DFT results

| Crystal | Symmetry | System | Theory | Remark | Result | measured |
|---|---|---|---|---|---|---|
| titanium cobalt silicide (TiCoSi4) | R-3m | Al replacing Si (6-fold site), on 1 of 16 sublattice sites | r²SCAN | - | electronic DOS in a window of about ±0.4 eV centered on the Fermi energy 0.336 states/eV per atom | - |
| ordered OsSi0.5Ge0.5 | P2_1 | - | TPSS | - | V/N 14.0 Å^3/atom | - |
| ZnCr4C2P | P-6m2 | - | PBEsol | - | electronic DOS in a window of about ±0.4 eV centered on the Fermi energy 0.887 states/eV per atom | - |
| NiPt intermetallic | C2/m | - | WC | - | computed electronic band gap 0.00 eV | Pt0.5Ni0.5 (alloy, disordered fcc, Fm-3m): band gap = 0 eV (a metal, no gap) |
| Mo4TaS6Se4 | Cm | Bi replacing Se (site 2 of 4), on 1 of 8 sublattice sites | r²SCAN+D3(BJ) | - | electronic DOS in a window of about ±0.4 eV centered on the Fermi energy 0.310 states/eV per atom | - |
| YZr2Ga intermetallic | Cmcm | (110)-oriented surface, 4.2 Å slab | r²SCAN+SOC | doubtful | electronic DOS in a window of about ±0.2 eV centered on the Fermi energy 1.319 states/eV per atom | - |
| Y2Ir3Ga intermetallic | P6_3/mmc | (10-10)-oriented surface, 4.7 Å slab | HISS | doubtful: the k-mesh, or the interpolation on it, may be too coarse | work function 3.37 eV | - |
| lithium cadmium germanide (Li2CdGe) | Fm-3m | neutral Cd monovacancy, 32-atom simulation cell, with respect to the elemental phases | PET-MAD-S 1.6 (machine-learned potential) | - | defect formation enthalpy ΔHf 0.21 eV | - |